{"compound": "NbWTi2O8", "space_group": "#6", "system": "(100) plane strained biaxially by +3.6%, remaining dimensions unchanged", "method": "DFT-PBE", "D(E) averaged from about 0.4 eV below to about 0.4 eV above EF [states/eV per atom]": 0.500}